Simulation summary

- Au2Co3Ta4 (I4/mmm): r2SCAN cell volume per atom 15 A^3/atom